DFT results

PBEsol ΔSCF on r²SCAN+rVV10 geometries gives an F atom (bonded to Si of the surface; F-surface Si 1.57 Å) of reacted MoF6 (split into F3Mo (on N) and 3 × F (on Si)) on bare (0001) β-Si<sub>3</sub>N<sub>4</sub> (adsorbed at an areal density of 0.67/nm²) (remark: not checked against measurements; the surface is metastable, as it has a lower form; other products may be lower) a core-level F 1s binding-energy shift (relative to F bonded to Mo in gaseous MoF6) of -1.46 eV.
r²SCAN ΔSCF gives a tin–fluorine defect pair (Sn<sub>Ga</sub>–F<sub>O</sub>) in beta-Ga<sub>2</sub>O<sub>3</sub> (charge 0, on the O site with 3 Ga at 1.84 to 1.94 Å and the Ga site with 6 O at 1.94 to 2.07 Å, atom: F with 2 Ga at 1.90 to 2.02 Å and 2 O at 2.45 to 2.47 Å, part of the defect) (remark: such values missed their lab check, which had only other elements) a core-level F 1s binding-energy shift (relative to F on O's site at charge +1) of -1.58 eV, an initial-state part of the F 1s shift (relative to F on O's site at charge +1) of -1.31 eV and a final-state (screening) part of the F 1s shift (relative to F on O's site at charge +1) of -0.27 eV.
HSE06 ΔSCF on r²SCAN+rVV10 geometries gives an F atom (in F3S; bonded to S; F-S 1.56 Å; one of 2 alike) of reacted SF6 (split into F3S (on N), F (on N) and 2 × F (on Ga)) on bare GaN(10-10) surface (adsorbed at an areal density of 1.01/nm²) (remark: not checked against measurements; other products may be lower; less sure, as electrons probably drifted into a level that the hole pulls down) a core-level F 1s binding-energy shift (relative to F bonded to S in gaseous SF6) of -2.70 eV.
PBEsol ΔSCF on r²SCAN+rVV10 geometries gives an F atom (bonded to C; one of 2 alike) of intact adsorbed CF2 on Ru(0001) surface with a monolayer of hydrogen adsorbed at fcc hollow sites (adsorbed at an areal density of 0.99/nm²) (remark: not checked against measurements; at best metastable, as a reacted form is lower; a bond of the surface opens) a core-level F 1s binding-energy shift (relative to F bonded to C in gaseous CF2, after adding the adsorbate-free surface's work function) of -4.66 eV.
HSE06 ΔSCF on r²SCAN+rVV10 geometries gives an F atom (in a molecule with no bond to the surface; bonded to Cl) of intact adsorbed ClF3 on amorphous InGaZnO<sub>4</sub> surface with OH at an areal density of 6.9 nm⁻² (adsorbed at an areal density of 0.86/nm²) (remark: not checked against measurements; one small patch, and a learned potential made the glass; the surface is metastable, as it has a lower form; at best metastable, as a reacted form is lower; less sure, as electrons probably drifted into a level that the hole pulls down) a core-level F 1s binding-energy shift (relative to F bonded to Cl in gaseous ClF3, 1.71 Å from its heavy neighbour) of -2.39 eV.
r²SCAN ΔSCF on r²SCAN+rVV10 geometries gives an F atom (bonded to Si of the surface; F-surface Si 1.60 Å) of reacted F2 (split into 2 × F (on Si)) on Cl-terminated Si(111) (one Cl per top-layer Si atom) (adsorbed at an areal density of 0.87/nm²) (remark: not checked against measurements; other products may be lower) a core-level F 1s binding-energy shift (relative to F bonded to F in gaseous F2) of -6.30 eV, an initial-state part of the F 1s shift (relative to F bonded to F in gaseous F2) of -3.09 eV and a final-state (screening) part of the F 1s shift (relative to F bonded to F in gaseous F2) of -3.21 eV.
r²SCAN ΔSCF on r²SCAN+rVV10 geometries predicts that an F atom (in F5W; bonded to W; accepting an H bond from N, accepting an H bond from O; one of 4 alike) of reacted WF6 (split into F5H2NW (with NH2 from the slab, on Hf and O) and F (on Hf)) on aminated m-HfO<sub>2</sub>(001) surface with bridging NH<sub>2</sub> and bridging OH coverages of 3.8 and 3.8 nm⁻², respectively (adsorbed at an areal density of 0.95/nm²) (remark: not checked against measurements; the surface is metastable, as it has a lower form; other products may be lower) has a core-level F 1s binding-energy shift (relative to F bonded to W in gaseous WF6) of -3.63 eV, an initial-state part of the F 1s shift (relative to F bonded to W in gaseous WF6) of -2.35 eV and a final-state (screening) part of the F 1s shift (relative to F bonded to W in gaseous WF6) of -1.28 eV.
HSE06 ΔSCF on r²SCAN geometries predicts that a fluorine–fluorine defect pair (F<sub>O</sub>–F<sub>O</sub>) in C-type Sc<sub>2</sub>O<sub>3</sub> (charge 0, atom: F with 3 Sc at 2.06 to 2.21 Å, 1 F at 2.35 Å and 2 O at 2.39 to 2.62 Å, part of the defect) (remark: such values missed their lab check, which had only other elements) has a core-level F 1s binding-energy shift (relative to F on O's site at charge +1) of -1.78 eV.
PBEsol ΔSCF on r²SCAN+rVV10 geometries gives an F atom (bonded to Xe; accepting an H bond from O) of intact adsorbed XeF2 on (001)-oriented anatase TiO<sub>2</sub> after surface hydroxylation (4.7 × 10¹⁴ terminal OH groups/cm²) (adsorbed at an areal density of 0.78/nm²) (remark: not checked against measurements; the real surface's full reconstruction is left out; at best metastable, as a reacted form is lower; less sure, as electrons probably drifted into a level that the hole pulls down) a core-level F 1s binding-energy shift (relative to F bonded to Xe in gaseous XeF2) of -0.86 eV.
HSE06 ΔSCF on r²SCAN geometries gives a silicon–fluorine defect pair (Si<sub>Y</sub>–F<sub>O</sub>) in bixbyite Y<sub>2</sub>O<sub>3</sub> (charge +2, on the Y site with 6 O at 2.25 to 2.33 Å, atom: F with 3 Y at 2.25 to 2.30 Å and 3 O at 2.75 to 2.81 Å, part of the defect) (remark: such values missed their lab check, which had only other elements) a core-level F 1s binding-energy shift (relative to F on O's site at charge +1) of -0.26 eV.
RPBE ΔSCF on r²SCAN+rVV10 geometries predicts that an F atom (bonded to Si of the surface) of reacted hexafluorobutadiene (split into C4F5 (on Co and Si) and F (on Si)) on bare CoSi2(111), ending in a Si-Co-Si trilayer (coverage 0.91 per nm²) (remark: not checked against measurements; other products may be lower) has a core-level F 1s binding-energy shift (relative to F bonded to C in gaseous C4F6, F-C 1.35 Å, after adding the adsorbate-free surface's work function) of -3.96 eV.
r²SCAN ΔSCF on r²SCAN+rVV10 geometries predicts that an F atom (bonded to B; F-B 1.38 Å; one of 2 alike) of intact adsorbed BF3 on bare GaAs(110) (coverage 0.74 per nm²) (remark: not checked against measurements) has a core-level F 1s binding-energy shift (relative to F bonded to B in gaseous BF3) of -3.88 eV, an initial-state part of the F 1s shift (relative to F bonded to B in gaseous BF3) of -0.94 eV and a final-state (screening) part of the F 1s shift (relative to F bonded to B in gaseous BF3) of -2.94 eV.
PBEsol ΔSCF on r²SCAN+rVV10 geometries gives an F atom (bonded to Si; one of 2 alike) of intact adsorbed SiF2 on α-cristobalite SiO2(101) with 2.4 OSiMe3 and 2.4 OH per nm² (coverage 0.61 per nm²) (remark: not checked against measurements; one of several forms of this termination; at best metastable, as a reacted form is lower) a core-level F 1s binding-energy shift (relative to F bonded to Si in gaseous SiF2) of -2.62 eV.
r²SCAN ΔSCF on r²SCAN+rVV10 geometries gives an F atom (bonded to S; F-S 1.67 Å; one of 2 alike) of intact adsorbed SF4 on bare (111)-oriented iridium surface (adsorbed at an areal density of 0.98/nm²) (remark: not checked against measurements; at best metastable, as a reacted form is lower) a core-level F 1s binding-energy shift (relative to F bonded to S in gaseous SF4, F-S 1.66 Å, after adding the adsorbate-free surface's work function) of -2.48 eV, an initial-state part of the F 1s shift (relative to F bonded to S in gaseous SF4, F-S 1.66 Å, after adding the adsorbate-free surface's work function) of 0.53 eV and a final-state (screening) part of the F 1s shift (relative to F bonded to S in gaseous SF4, F-S 1.66 Å, after adding the adsorbate-free surface's work function) of -3.01 eV.